First-principles data

GLLB-SC run on CsRbSiBrI5 (Imm2), +2.4% biaxial strain in the (001) plane, other dimensions held finished: computed band gap = 1.46 eV
DFT-LDA run on FeMnLa₂O₆ (R-3) (remark: not the ground state) finished: net moment = 0.10 μB per atom
DFT-LDA run on ScSbSe2Te (R3m) finished: bulk modulus = 44 GPa
DFT (PBE) run on Fe2Co2N (P4/mmm), -0.8% biaxial strain in the (001) plane finished: net moment = 1.58 μB per atom